HSE06 on r2SCAN geometries gives an In atom (neighbours O at 2.11, 2.13, 2.15, 2.20 and 2.34 Å; nearest metal Ga at 2.96 Å; 2.34 Å from the defect) at an O vacancy (charge +1; the missing O was bonded to 4 In; nearest metals In at 1.9 Å, In at 2.3 Å, In at 2.5 Å, In at 2.7 Å and In at 3.6 Å) in amorphous In-Ga-Zn-O (In:Ga:Zn = 2:1:1) (remark: not checked against measurements; a learned potential made the glass; this method's Ga and In couplings were 30 to 70% too small in two measured radicals; the isotropic part lacks core polarization; this form is never the stable one in HSE06) a ¹¹⁵In isotropic hyperfine coupling constant of 343 MHz, a smallest-magnitude principal value of the ¹¹⁵In hyperfine tensor of 322 MHz, a ¹¹⁵In A-tensor principal value (middle by absolute value) of 324 MHz and an A_max(¹¹⁵In) (hyperfine principal value of largest magnitude) of 384 MHz. LAK on r2SCAN geometries gives an In atom (neighbours O at 2.07, 2.13, 2.14, 2.17 and 2.34 Å; nearest metal Ga at 3.28 Å; 5.01 Å from the defect) at an O vacancy (charge +1; the missing O was bonded to 1 In and 3 Zn; nearest metals Zn at 1.9 Å, Zn at 2.1 Å, In at 2.1 Å, Zn at 2.5 Å and Ga at 3.3 Å) in amorphous InGaZnO4 (a-InGaZnO4) (remark: not checked against measurements; a learned potential made the glass; it may ionize in a larger cell; the isotropic part lacks core polarization; this form is never the stable one in HSE06) a ¹¹⁵In isotropic hyperfine coupling constant of 132 MHz, a smallest-magnitude principal value of the ¹¹⁵In hyperfine tensor of 129 MHz, a ¹¹⁵In A-tensor principal value (middle by absolute value) of 130 MHz and an A_max(¹¹⁵In) (hyperfine principal value of largest magnitude) of 135 MHz. HSE06 on r2SCAN geometries predicts that an In atom (neighbours O at 2.09, 2.16, 2.17 and 2.17 Å; nearest metal Zn at 2.99 Å; 1.67 Å from the defect) with the most spin in its sphere at an O vacancy (charge +1; the missing O was bonded to 2 In and 2 Zn; nearest metals In at 1.7 Å, Zn at 2.2 Å, Zn at 2.5 Å, In at 2.6 Å and Zn at 2.9 Å) in amorphous In-Zn oxide (In:Zn = 1:2) (remark: not checked against measurements; a learned potential made the glass; it may ionize in a larger cell; this method's Ga and In couplings were 30 to 70% too small in two measured radicals; the isotropic part lacks core polarization; this form is never the stable one in HSE06) has a ¹¹⁵In isotropic hyperfine coupling constant of 2854 MHz, a smallest-magnitude principal value of the ¹¹⁵In hyperfine tensor of 2759 MHz, a ¹¹⁵In A-tensor principal value (middle by absolute value) of 2765 MHz and an A_max(¹¹⁵In) (hyperfine principal value of largest magnitude) of 3039 MHz. HSE06 on r2SCAN geometries predicts that an In atom (neighbours O at 2.07, 2.08, 2.14 and 2.15 Å; nearest metal In at 3.00 Å; 2.8 Å from the defect) at an O vacancy holding one H (charge 0; as H on metal; the missing O was bonded to 3 In and 1 Zn; nearest metals Zn at 1.9 Å, In at 2.2 Å, In at 2.8 Å, In at 3.4 Å and Zn at 3.8 Å) in amorphous In-Ga-Zn-O (In:Ga:Zn = 1:1:2) (remark: not checked against measurements; a learned potential made the glass; this method's Ga and In couplings were 30 to 70% too small in two measured radicals; the isotropic part lacks core polarization; this form is never the stable one in HSE06) has a ¹¹⁵In isotropic hyperfine coupling constant of 281 MHz, a smallest-magnitude principal value of the ¹¹⁵In hyperfine tensor of 248 MHz, a ¹¹⁵In A-tensor principal value (middle by absolute value) of 249 MHz and an A_max(¹¹⁵In) (hyperfine principal value of largest magnitude) of 345 MHz. r2SCAN gives an In atom (neighbours O at 2.08, 2.11, 2.12 and 2.18 Å; nearest metal Zn at 2.96 Å; 2.19 Å from the defect) with the most spin in its sphere at an O vacancy holding one H (charge 0; as H on metal; the missing O was bonded to 1 In, 1 Ga and 1 Zn; nearest metals Zn at 1.9 Å, Ga at 1.9 Å, In at 2.2 Å, Ga at 3.3 Å and Ga at 3.8 Å) in amorphous In-Ga-Zn oxide (In:Ga:Zn = 3:2:1) (remark: not checked against measurements; a learned potential made the glass; this method's Ga and In couplings were 30 to 70% too small in two measured radicals; the isotropic part lacks core polarization; this form is never the stable one in HSE06) a ¹¹⁵In isotropic hyperfine coupling constant of 2167 MHz, a smallest-magnitude principal value of the ¹¹⁵In hyperfine tensor of 2103 MHz, a ¹¹⁵In A-tensor principal value (middle by absolute value) of 2108 MHz and an A_max(¹¹⁵In) (hyperfine principal value of largest magnitude) of 2290 MHz. LAK on r2SCAN geometries predicts that an In atom (neighbours O at 2.08, 2.15, 2.19, 2.23, 2.30 and 2.32 Å; nearest metal Ga at 3.17 Å; 4.19 Å from the defect) at an O vacancy (charge +1; the missing O was bonded to 1 In and 2 Zn; nearest metals Zn at 1.8 Å, In at 1.8 Å, Zn at 1.9 Å, Ga at 3.5 Å and Ga at 3.7 Å) in amorphous In-Ga-Zn oxide (In:Ga:Zn = 1:2:1) (remark: not checked against measurements; a learned potential made the glass; the isotropic part lacks core polarization; this form is never the stable one in HSE06) has a ¹¹⁵In isotropic hyperfine coupling constant of 125 MHz, a smallest-magnitude principal value of the ¹¹⁵In hyperfine tensor of 121 MHz, a ¹¹⁵In A-tensor principal value (middle by absolute value) of 121 MHz and an A_max(¹¹⁵In) (hyperfine principal value of largest magnitude) of 133 MHz. r2SCAN predicts that an In atom (neighbours O at 2.14, 2.16, 2.20, 2.35 and 2.54 Å; nearest metal In at 3.05 Å; 2.26 Å from the defect) with the most spin in its sphere at an O vacancy (charge +1; the missing O was bonded to 4 In; nearest metals In at 2.2 Å, In at 2.3 Å, In at 2.3 Å, Ga at 3.3 Å and Ga at 3.6 Å) in amorphous ternary oxide containing indium and gallium in a mole ratio of 1 to 2 (remark: not checked against measurements; a learned potential made the glass; it may ionize in a larger cell; this method's Ga and In couplings were 30 to 70% too small in two measured radicals; the isotropic part lacks core polarization; this form is never the stable one in HSE06) has a ¹¹⁵In isotropic hyperfine coupling constant of 2528 MHz, a smallest-magnitude principal value of the ¹¹⁵In hyperfine tensor of 2487 MHz, a ¹¹⁵In A-tensor principal value (middle by absolute value) of 2491 MHz and an A_max(¹¹⁵In) (hyperfine principal value of largest magnitude) of 2607 MHz. r2SCAN predicts that an In atom (neighbours O at 2.13, 2.14, 2.19, 2.19, 2.27 and 2.37 Å; nearest metal Zn at 2.87 Å; 4.28 Å from the defect) at an O vacancy (charge +1; the missing O was bonded to 1 In and 2 Zn; nearest metals Zn at 1.8 Å, In at 2.0 Å, Zn at 2.3 Å, Zn at 3.4 Å and Zn at 3.5 Å) in amorphous In-Zn oxide (In:Zn = 1:1) (remark: not checked against measurements; a learned potential made the glass; this method's Ga and In couplings were 30 to 70% too small in two measured radicals; the isotropic part lacks core polarization; this form is never the stable one in HSE06) has a ¹¹⁵In isotropic hyperfine coupling constant of -20.0 MHz, a smallest-magnitude principal value of the ¹¹⁵In hyperfine tensor of -19.6 MHz, a ¹¹⁵In A-tensor principal value (middle by absolute value) of -20.2 MHz and an A_max(¹¹⁵In) (hyperfine principal value of largest magnitude) of -20.4 MHz. r2SCAN predicts that an In atom (neighbours O at 2.04, 2.14, 2.15 and 2.16 Å; nearest metal In at 3.21 Å; 2.18 Å from the defect) at an O vacancy (charge +1; the missing O was bonded to 4 In; nearest metals In at 2.0 Å, In at 2.2 Å, In at 2.3 Å, In at 2.7 Å and In at 3.4 Å) in amorphous In2O3 (remark: not checked against measurements; a learned potential made the glass; it may ionize in a larger cell; this method's Ga and In couplings were 30 to 70% too small in two measured radicals; the isotropic part lacks core polarization; this form is never the stable one in HSE06) has a ¹¹⁵In isotropic hyperfine coupling constant of 861 MHz, a smallest-magnitude principal value of the ¹¹⁵In hyperfine tensor of 827 MHz, a ¹¹⁵In A-tensor principal value (middle by absolute value) of 831 MHz and an A_max(¹¹⁵In) (hyperfine principal value of largest magnitude) of 924 MHz. r2SCAN gives an In atom (neighbours O at 2.08, 2.15, 2.16, 2.18 and 2.19 Å; nearest metal Zn at 3.16 Å; 5.02 Å from the defect) at an O vacancy (charge +1; the missing O was bonded to 2 In, 1 Ga and 1 Zn; nearest metals In at 2.1 Å, Zn at 2.3 Å, In at 2.6 Å, In at 3.2 Å and Ga at 3.2 Å) in amorphous In-Ga-Zn-O (In:Ga:Zn = 5:1:3) (remark: not checked against measurements; a learned potential made the glass; it may ionize in a larger cell; this method's Ga and In couplings were 30 to 70% too small in two measured radicals; the isotropic part lacks core polarization; this form is never the stable one in HSE06) a ¹¹⁵In isotropic hyperfine coupling constant of 163 MHz, a smallest-magnitude principal value of the ¹¹⁵In hyperfine tensor of 162 MHz, a ¹¹⁵In A-tensor principal value (middle by absolute value) of 163 MHz and an A_max(¹¹⁵In) (hyperfine principal value of largest magnitude) of 164 MHz. LAK on r2SCAN geometries predicts that an In atom (neighbours O at 2.10, 2.20, 2.21, 2.27, 2.31 and 2.54 Å; nearest metal Ga at 3.05 Å; 4.62 Å from the defect) at an O vacancy (charge +1; the missing O was bonded to 2 In and 2 Zn; nearest metals In at 2.0 Å, Zn at 2.2 Å, Zn at 2.6 Å, In at 3.2 Å and In at 3.5 Å) in amorphous In-Ga-Zn-O (In:Ga:Zn = 4:2:3) (remark: not checked against measurements; a learned potential made the glass; it may ionize in a larger cell; the isotropic part lacks core polarization; this form is never the stable one in HSE06) has a ¹¹⁵In isotropic hyperfine coupling constant of 254 MHz, a smallest-magnitude principal value of the ¹¹⁵In hyperfine tensor of 253 MHz, a ¹¹⁵In A-tensor principal value (middle by absolute value) of 253 MHz and an A_max(¹¹⁵In) (hyperfine principal value of largest magnitude) of 255 MHz. LAK on r2SCAN geometries gives an In atom (neighbours O at 2.07, 2.10, 2.13, 2.17, 2.19 and 2.37 Å; nearest metal Ga at 3.09 Å; 5.01 Å from the defect) at an O vacancy (charge +1; the missing O was bonded to 3 In and 1 Ga; nearest metals In at 2.1 Å, In at 2.1 Å, Ga at 2.4 Å, In at 2.6 Å and In at 3.6 Å) in amorphous ternary oxide containing indium and gallium in a mole ratio of 3 to 1 (remark: not checked against measurements; a learned potential made the glass; it may ionize in a larger cell; the isotropic part lacks core polarization; this form is never the stable one in HSE06) a ¹¹⁵In isotropic hyperfine coupling constant of 99.0 MHz, a smallest-magnitude principal value of the ¹¹⁵In hyperfine tensor of 95.0 MHz, a ¹¹⁵In A-tensor principal value (middle by absolute value) of 95.0 MHz and an A_max(¹¹⁵In) (hyperfine principal value of largest magnitude) of 106 MHz. r2SCAN predicts that an In atom (neighbours O at 2.10, 2.14, 2.14, 2.19, 2.24 and 2.47 Å; nearest metal Zn at 3.01 Å; 4.21 Å from the defect) at an O vacancy (charge +1; the missing O was bonded to 1 In, 1 Ga and 1 Zn; nearest metals In at 1.9 Å, Zn at 2.3 Å, Ga at 2.6 Å, In at 3.0 Å and In at 3.2 Å) in amorphous In-Ga-Zn-O (In:Ga:Zn = 2:3:1) (remark: not checked against measurements; a learned potential made the glass; this method's Ga and In couplings were 30 to 70% too small in two measured radicals; the isotropic part lacks core polarization; this form is never the stable one in HSE06) has a ¹¹⁵In isotropic hyperfine coupling constant of 81.0 MHz, a smallest-magnitude principal value of the ¹¹⁵In hyperfine tensor of 80.4 MHz, a ¹¹⁵In A-tensor principal value (middle by absolute value) of 80.6 MHz and an A_max(¹¹⁵In) (hyperfine principal value of largest magnitude) of 82.0 MHz. r2SCAN gives an In atom (neighbours O at 2.09, 2.11, 2.13, 2.13 and 2.16 Å; nearest metal In at 3.28 Å; 4.83 Å from the defect) at an O vacancy (charge +1; the missing O was bonded to 1 In and 2 Zn; nearest metals In at 1.7 Å, Zn at 2.1 Å, Zn at 2.7 Å, In at 3.6 Å and In at 3.6 Å) in amorphous ternary oxide containing indium and zinc in a mole ratio of 5 to 1 (remark: not checked against measurements; a learned potential made the glass; this method's Ga and In couplings were 30 to 70% too small in two measured radicals; the isotropic part lacks core polarization; this form is never the stable one in HSE06) a ¹¹⁵In isotropic hyperfine coupling constant of 103 MHz, a smallest-magnitude principal value of the ¹¹⁵In hyperfine tensor of 99.0 MHz, a ¹¹⁵In A-tensor principal value (middle by absolute value) of 99.0 MHz and an A_max(¹¹⁵In) (hyperfine principal value of largest magnitude) of 112 MHz. LAK on r2SCAN geometries predicts that an In atom (neighbours O at 2.09, 2.12, 2.13, 2.18, 2.18 and 2.26 Å; nearest metal Ga at 2.89 Å; 6.94 Å from the defect) at an O vacancy holding one H (charge 0; as H on metal; the missing O was bonded to 2 In and 2 Zn; nearest metals Zn at 1.9 Å, In at 2.1 Å, In at 2.3 Å, Zn at 2.4 Å and Ga at 2.7 Å) in amorphous In-Ga-Zn oxide (In:Ga:Zn = 2:1:2) (remark: not checked against measurements; a learned potential made the glass; it may ionize in a larger cell; the isotropic part lacks core polarization; this form is never the stable one in HSE06) has a ¹¹⁵In isotropic hyperfine coupling constant of 49.1 MHz, a smallest-magnitude principal value of the ¹¹⁵In hyperfine tensor of 48.7 MHz, a ¹¹⁵In A-tensor principal value (middle by absolute value) of 48.8 MHz and an A_max(¹¹⁵In) (hyperfine principal value of largest magnitude) of 50.0 MHz. LAK on r2SCAN geometries predicts that an In atom (neighbours O at 2.03, 2.09, 2.12, 2.24 and 2.26 Å; nearest metal Zn at 3.01 Å; 3.2 Å from the defect) at interstitial H (charge 0; as H on metal; nearest metals Zn at 1.8 Å, Zn at 2.0 Å, In at 2.3 Å, In at 3.0 Å and Zn at 3.1 Å) in amorphous In-Zn oxide (In:Zn = 1:3) (remark: a learned potential made the glass; the structure isn't a minimum in HSE06; the isotropic part lacks core polarization; this form is never the stable one in HSE06) has a ¹¹⁵In isotropic hyperfine coupling constant of -53.2 MHz, a smallest-magnitude principal value of the ¹¹⁵In hyperfine tensor of -52.9 MHz, a ¹¹⁵In A-tensor principal value (middle by absolute value) of -53.0 MHz and an A_max(¹¹⁵In) (hyperfine principal value of largest magnitude) of -53.7 MHz. LAK on r2SCAN geometries predicts that an In atom (neighbours O at 2.14, 2.16, 2.19, 2.22, 2.26 and 2.27 Å; nearest metal In at 3.04 Å; 3.77 Å from the defect) at an O vacancy holding one H (charge 0; as H on metal; the missing O was bonded to 3 In; nearest metals In at 2.0 Å, In at 2.1 Å, In at 2.1 Å, Ga at 3.5 Å and In at 3.8 Å) in amorphous In-Ga-Zn-O (In:Ga:Zn = 3:1:1) (remark: not checked against measurements; a learned potential made the glass; it may ionize in a larger cell; the isotropic part lacks core polarization; this form is never the stable one in HSE06) has a ¹¹⁵In isotropic hyperfine coupling constant of 82.0 MHz, a smallest-magnitude principal value of the ¹¹⁵In hyperfine tensor of 80.0 MHz, a ¹¹⁵In A-tensor principal value (middle by absolute value) of 81.0 MHz and an A_max(¹¹⁵In) (hyperfine principal value of largest magnitude) of 86.0 MHz. HSE06 on r2SCAN geometries predicts that an In atom (neighbours O at 2.07, 2.10, 2.14 and 2.18 Å; nearest metal Ga at 2.90 Å; 3.94 Å from the defect) with the most spin in its sphere at an O vacancy holding one H (charge 0; as H on metal; the missing O was bonded to 1 In and 2 Ga; nearest metals Ga at 1.8 Å, In at 2.1 Å, Ga at 2.7 Å, Ga at 3.5 Å and Ga at 3.6 Å) in amorphous ternary oxide containing indium and gallium in a mole ratio of 1 to 5 (remark: not checked against measurements; a learned potential made the glass; it may ionize in a larger cell; this method's Ga and In couplings were 30 to 70% too small in two measured radicals; the isotropic part lacks core polarization; this form is never the stable one in HSE06) has a ¹¹⁵In isotropic hyperfine coupling constant of 5728 MHz, a smallest-magnitude principal value of the ¹¹⁵In hyperfine tensor of 5668 MHz, a ¹¹⁵In A-tensor principal value (middle by absolute value) of 5676 MHz and an A_max(¹¹⁵In) (hyperfine principal value of largest magnitude) of 5839 MHz. HSE06 on r2SCAN geometries predicts that an In atom (neighbours O at 2.14, 2.15, 2.17, 2.19, 2.22 and 2.39 Å; nearest metal Ga at 3.04 Å; 4.05 Å from the defect) at an O vacancy holding two H (charge +1; as H2; the missing O was bonded to 1 In and 2 Ga; nearest metals Ga at 2.1 Å, In at 2.5 Å, Ga at 2.6 Å, Ga at 2.9 Å and Ga at 3.4 Å) in amorphous In-Ga-Zn oxide (In:Ga:Zn = 1:4:1) (remark: not checked against measurements; a learned potential made the glass; this method's Ga and In couplings were 30 to 70% too small in two measured radicals; the isotropic part lacks core polarization; this form is never the stable one in HSE06) has a ¹¹⁵In isotropic hyperfine coupling constant of 48.1 MHz, a smallest-magnitude principal value of the ¹¹⁵In hyperfine tensor of 47.6 MHz, a ¹¹⁵In A-tensor principal value (middle by absolute value) of 48.0 MHz and an A_max(¹¹⁵In) (hyperfine principal value of largest magnitude) of 48.6 MHz.